Q: What does r2SCAN+U+rVV10 give for MnAg2Cl4 (I-42m)?
A: The mean spins with what they induce (Mn) is 5 μB.

Task: estimate the DFT (r2SCAN) result for RuCr3N (Pm-3m).
Answer: mean spins with what they induce (Cr) 2.42 μB

Task: estimate the DFT (r2SCAN) result for LaSc2Mg (Immm).
Answer: mean spins with what they induce (Sc) 0.42 μB

Task: estimate the r2SCAN+U result for Ca2CoWO6 (R3).
Answer: mean spins with what they induce (Co) 3 μB